o-HfO2 (Pca21), As substitutional on O, Wyckoff 4a site, coordinated by 3 Hf and 1 O, mean neighbour distance 2.21 Å | HSE06 (remark: a charge may not be stable; not checked against measurements) | no-phonon line energy for hole trapping by the defect in charge state -1 3.35 eV | lattice relaxation energy for hole capture by the -1 charge state 1.11 eV | avg. phonon energy (h⁺ capture at q = -1) 49 meV | crossing-point barrier for nonradiative multiphonon hole capture by the center in charge state -1 1.14 eV | peak photon energy emitted if hole capture by the -1 charge state is radiative 2.24 eV | luminescence band width at 300 K for capture of a hole by the defect with charge -1 0.64 eV
3C-SiC (F-43m), Er substitutional on Si | DD-RSH-CAM (remark: this method missed its lab check on levels) | zero-phonon line energy E_ZPL for capture of an electron by the defect with charge 0 1.37 eV | d_FC (electron capture, initial charge state 0) 0.52 eV | mean energy of the phonons coupled to electron capture by a center of charge 0 71 meV | HR factor S, lower limit (e⁻ capture, charge state 0) 7.3 | configuration-coordinate crossing-point barrier for electron capture by the 0 charge state 0.34 eV | free-to-bound emission peak (radiative electron capture, initial q = 0) 0.84 eV